B2GP-PLYP-D3(BJ)//ωB97X-D3(BJ) gives gaseous CoCp(NCMe) (name: (acetonitrile)(cyclopentadienyl)cobalt) (remark: not checked against measurements; spin-contaminated) an anion vertical detachment energy of 1.53 eV.

PBE0-D3(BJ)//ωB97X-D3(BJ) predicts that gaseous Cu(MeCp)2 (name: bis(methylcyclopentadienyl)copper) (remark: not checked against measurements; the double hybrid and the other functionals disagree) has an anion vertical detachment energy of 2.51 eV.

r²SCAN-D4//ωB97X-D3(BJ) gives gaseous RhCp(CO)(thf) (name: carbonyl(cyclopentadienyl)(tetrahydrofuran)rhodium) (remark: not checked against measurements; lacks the spin-orbit correction) an anion vertical detachment energy (the anion is in loosely held pieces) of 2.05 eV.

ωB97M-V//ωB97X-D3(BJ) gives gaseous Cu(nacnac)(NCMe) (name: (acetonitrile)(N,N'-dimethyl-2,4-pentanediiminato)copper) (remark: not checked against measurements; the ion is at best metastable) an anion vertical detachment energy of 1.57 eV.